Simulation summary

crystal; symmetry; case; theory; result
CaHf2Ir2(1 0 0) surface; I4/mmm, tetragonal; 8.8 Å film; EV93; work function 3.02 eV
Ca3Ga4Si2(0 0 1) surface; C2/m, monoclinic; 16.5 Å film; PET-MAD-S 1.6 (machine-learned potential); surface energy 0.81 J/m²